First-principles data

1. orthorhombic CsNaTiO3 (Cmcm): DFT (r2SCAN) high-frequency relative permittivity 3.41, vibrational part of the static dielectric constant 7.29, refractive index 1.85, optical anisotropy Δn 0.211, R (below Eg) 0.089, electronic part of the polarisability (αel) 10.1 Å³ per formula unit
2. monoclinic K3GeSe3 (C2/m): hybrid DFT (HSE06) high-frequency relative permittivity 4.02, refractive index 2.01, optical anisotropy Δn 0.031, R (below Eg) 0.112, electronic part of the polarisability (αel) 25.8 Å³ per formula unit
3. monoclinic K3SmAs2S8 (C2/c): hybrid DFT (HSE06) high-frequency relative permittivity 3.89, refractive index 1.97, optical anisotropy Δn 0.186, R (below Eg) 0.107, electronic part of the polarisability (αel) 44.2 Å³ per formula unit
4. triclinic CoSnF4 (P-1): hybrid DFT (HSE06) high-frequency relative permittivity 3.05, refractive index 1.75, optical anisotropy Δn 0.091, R (below Eg) 0.074, electronic part of the polarisability (αel) 8.03 Å³ per formula unit
5. NiV2O6 (C2/c): hybrid DFT (HSE06) high-frequency relative permittivity 4.09, refractive index 2.02, optical anisotropy Δn 0.090, R (below Eg) 0.114, electronic part of the polarisability (αel) 14.3 Å³ per formula unit
6. TlMo2O2Cl7 (Pmmn): r²SCAN+U+rVV10 and HSE06 high-frequency relative permittivity 3.51, vibrational part of the static dielectric constant 4.04, refractive index 1.87, optical anisotropy Δn 0.065, R (below Eg) 0.093, electronic part of the polarisability (αel) 31.5 Å³ per formula unit
7. tetragonal SrLaMo2O8 (I-4): hybrid DFT (HSE06) high-frequency relative permittivity 4.03, refractive index 2.01, optical anisotropy Δn 0.034, R (below Eg) 0.112, electronic part of the polarisability (αel) 20.7 Å³ per formula unit
8. tetragonal Al2SiTe (I-42d): r²SCAN and r²SCAN+rVV10 high-frequency relative permittivity 9.69, vibrational part of the static dielectric constant 2.22, refractive index 3.11, optical anisotropy Δn 0.023, R (below Eg) 0.264, electronic part of the polarisability (αel) 18.6 Å³ per formula unit
9. cubic YRhTe (F-43m): DFT (r2SCAN) high-frequency relative permittivity 15.0, vibrational part of the static dielectric constant 4.03, refractive index 3.87, optical anisotropy Δn 0.000, R (below Eg) 0.347, electronic part of the polarisability (αel) 13.5 Å³ per formula unit
10. triclinic VBr3 (P-1): r²SCAN+U+rVV10 and HSE06 high-frequency relative permittivity 4.32, vibrational part of the static dielectric constant 2.05, refractive index 2.08, optical anisotropy Δn 0.263, R (below Eg) 0.123, electronic part of the polarisability (αel) 13.8 Å³ per formula unit
11. monoclinic La2GaN3 (C2/c): hybrid DFT (HSE06) high-frequency relative permittivity 7.04, refractive index 2.65, optical anisotropy Δn 0.136, R (below Eg) 0.205, electronic part of the polarisability (αel) 14.9 Å³ per formula unit
12. Na4Ga3Ge3O12I sodalite: DFT (r2SCAN) high-frequency relative permittivity 2.63, vibrational part of the static dielectric constant 3.36, refractive index 1.62, optical anisotropy Δn 0.000, R (below Eg) 0.056, electronic part of the polarisability (αel) 33.3 Å³ per formula unit